Computed values

crystal  space group  theory  theoretical width of the largest electronic gap close to EF [eV]  theoretical electronic gap between occupied and empty levels [eV]
orthorhombic As3 K2  Fmmm  HSE06  0.889  0.889